- SrB2PtO6 [R-3], Ge substituting for B, 1 in 8: AM05+U net magnetic moment of the simulation cell (spin only) 1 μ_B, highest spin moment of any atom 0.563 μ_B
- MgCr$_5$Se$_8$ [I-4m2], substitutional Mo impurity at the Cr site (4-fold site), 1 in 10: HSEsol net magnetic moment of the simulation cell (spin only) 32 μ_B, highest spin moment of any atom 3.888 μ_B
- L12 Fe$_3$Pt [Pm-3m], substitutional In impurity at the Pt site, 1 in 8: r2SCAN meta-GGA (remark: doubtful) net magnetic moment of the simulation cell (spin only) 73.02 μ_B
- PbCo$_2$F$_6$ [P-31m], neutral Pb-on-Co antisite, 27-atom cell: r2SCAN meta-GGA net magnetic moment of the simulation cell (spin only) 15 μ_B, highest spin moment of any atom 2.680 μ_B